Calculated properties

## rhombohedral Ac2SeH4 (space group #166)
TM results
volume: 17.0 Å³ per atom